Calculated properties

According to DFT-PBEsol, the point defect Au$_{\mathrm{Ir}}$ (site 1 of 2) in Co$_{11}$Ir$_3$ [P$\bar{6}$m2] (8.33% Au doping) (remark: doubtful: differences from other cells or methods may come from unequal k-meshes, smearings or other settings) has a density of states within about 0.4 eV of the Fermi energy of 1.125 states/eV per atom, a spin polarization around the Fermi energy of -27.76 %, a M$_{tot}$ per cell of 72.59 μ_B and a highest spin moment of any atom of 1.734 μ_B.